Calculated properties

Within r2SCAN, Ge2TeSe in #166 (remark: has imaginary modes; without LO-TO splitting) is found to have a maximum zone-center phonon frequency (no LO-TO splitting) of 169 1/cm.
Within r2SCAN, HoBi2O4I in #123 (remark: without LO-TO splitting) is found to have a maximum zone-center phonon frequency (no LO-TO splitting) of 541 1/cm.
Within r2SCAN+rVV10, BaPdS2 in #63 (remark: without LO-TO splitting) is found to have a maximum zone-center phonon frequency (no LO-TO splitting) of 341 1/cm.
Within r2SCAN, Pb2TmSbO6 in R-3 (remark: has imaginary modes; without LO-TO splitting) is found to have a maximum zone-center phonon frequency (no LO-TO splitting) of 752 1/cm.
Ba3NdRu2O9 in P63/m was studied in r2SCAN (remark: without LO-TO splitting), where its maximum zone-center phonon frequency (no LO-TO splitting) equals 788 1/cm.
CuAl2Cl8 in #14 was studied in r2SCAN+rVV10 (remark: without LO-TO splitting), where its maximum zone-center phonon frequency (no LO-TO splitting) equals 578 1/cm.
Ba3In2WO9 in P-3m1 was studied in r2SCAN (remark: has imaginary modes; without LO-TO splitting), where its maximum zone-center phonon frequency (no LO-TO splitting) equals 824 1/cm.
Within r2SCAN+rVV10, CsHoS2 in #166 (remark: without LO-TO splitting) is found to have a maximum zone-center phonon frequency (no LO-TO splitting) of 283 1/cm.